{"formula": "LaP5O14", "sg": "P21/c", "case": "neutral missing La atom, La-rich", "xc": "r2SCAN meta-GGA", "unrelaxed formation energy E_f [eV]": 19.80, "change in total magnetic moment [μ_B]": 3}